Mg$_4$Pd$_3$Au (space group R$\bar{3}$m) / GGA-PBEsol / electronic DOS in a window of about ±0.2 eV centered on the Fermi energy: 0.339 states/eV per atom
U3Ru2NiAl3 (space group P-62m) / vdW-DF-cx+SOC / electronic DOS in a window of about ±0.2 eV centered on the Fermi energy: 1.801 states/eV per atom / largest local spin magnetic moment μ$_{spin}$: 1.149 μB / largest orbital moment magnitude on any atom: 1.487 μB
LiBi (space group R$\bar{3}$m) / DFT-LDA / electronic DOS in a window of about ±0.2 eV centered on the Fermi energy: 0.369 states/eV per atom / average band velocity magnitude at E$_F$: 9.773 10⁵ m/s
Au$_5$Ag$_4$Bi (space group P3m1), keeping the Au$_5$In$_4$Bi lattice / r²SCAN+SOC / electronic DOS in a window of about ±0.2 eV centered on the Fermi energy: 0.330 states/eV per atom
BaSrAu$_3$Al$_4$As (space group Pmm2) / HSE06 hybrid DFT / electronic DOS in a window of about ±0.2 eV centered on the Fermi energy: 0.392 states/eV per atom
PdHF$_6$ (space group C2/m), (001)-plane biaxial strain: +1.5% / r2SCAN meta-GGA (remark: doubtful: the average over energy may be far from the value at the Fermi level itself, and can even change the other way) / electronic DOS in a window of about ±0.2 eV centered on the Fermi energy: 0.677 states/eV per atom
Fe$_3$ZnCd$_2$ (space group P4/mmm) / HSE06 hybrid DFT / electronic DOS in a window of about ±0.2 eV centered on the Fermi energy: 0.307 states/eV per atom / spin polarisation near the Fermi level: -31.17 % / largest local spin magnetic moment μ$_{spin}$: 3.235 μB
Nb$_3$P$_2$ (space group P4/mbm) / WC / electronic DOS in a window of about ±0.2 eV centered on the Fermi energy: 0.677 states/eV per atom
TiRuRhIn (space group F$\bar{4}$3m) / GGA-PBEsol / electronic DOS in a window of about ±0.2 eV centered on the Fermi energy: 0.150 states/eV per atom / average band velocity magnitude at E$_F$: 3.406 10⁵ m/s / G$_{Hill}$: 94.62 GPa / Hill-averaged Young's modulus: 246.8 GPa / stiffness matrix element C11: 323.8 GPa / stiffness matrix element C12: 153.1 GPa
MnNi$_4$ (space group I4/m) / r2SCAN meta-GGA / electronic DOS in a window of about ±0.2 eV centered on the Fermi energy: 0.795 states/eV per atom / spin polarisation near the Fermi level: -59.50 % / largest local spin magnetic moment μ$_{spin}$: 3.648 μB / atomic orbital magnetic moment (most magnetic element): 0.010 μB [expt.: Ni0.8Mn0.2 (alloy): ordered moment 0.98 μB (for Mn, 96 K, in 20 kOe field, neutron diffuse scattering)]
GaBiS (space group R$\bar{3}$m) / DFT-LDA / electronic DOS in a window of about ±0.2 eV centered on the Fermi energy: 0.266 states/eV per atom
ScCu$_3$P$_2$ (space group P$\bar{3}$m1) / GGA-PBEsol / electronic DOS in a window of about ±0.2 eV centered on the Fermi energy: 0.102 states/eV per atom / G$_{Hill}$: 33.66 GPa / Hill-averaged Young's modulus: 93.18 GPa / stiffness matrix element C11: 252.1 GPa / stiffness matrix element C12: 125.9 GPa / stiffness matrix element C13: 84.94 GPa